With B3LYP-D4/C-PCM with 12 explicit outer waters, we obtain for aqueous [Co(C3H4N2)2(H2O)4]³⁺ (octahedral, singlet, ligand bound by 2 ring N, protonated at ring N ×2; ligand, in any protonation state: imidazole) an average Co–N(ring) bond length of 1.909 Å, a Co–water bond distance (avg.) of 1.943 Å, a no. of H-bonds donated to outer H₂O of 8 and a hydrogen-bond number N_HB (donor: outer waters, acceptor: solute) of 1.
With B3LYP-D4/C-PCM with 12 explicit outer waters, we obtain for [Co(C₆H₈N₃O₂)(H₂O)₃]⁺(aq) (octahedral, quartet, ligand bound by 1 amine N, 1 carboxyl O and 1 ring N, protonated at ring N; ligand, in any protonation state: L-histidinate) an average Co–N(ring) bond length of 2.108 Å, a d_av(Co–N_amine) of 2.135 Å, an average Co–O bond distance for coordinated carboxy groups of 2.175 Å, a Co–water bond distance (avg.) of 2.162 Å, a no. of H-bonds donated to outer H₂O of 7 and a hydrogen-bond number N_HB (donor: outer waters, acceptor: solute) of 6.